Simulation summary

Task: estimate the r2SCAN on HSE06 geometries result for As on N's site next to interstitial F in wurtzite GaN (space group P63mc) (charge 0, spin 1/2, about Cs symmetry, nucleus: Ga with 3 N at 1.93 to 1.95 Å, 1 F at 2.15 Å and 1 As at 2.40 Å, 2.4 Å from the atom with the most spin) (remark: this charge is never the stable one).
Answer: quadrupole coupling eQVzz/h of ⁶⁹Ga 36.8 MHz and net spin on the atom (in its Voronoi cell) 0.050 electrons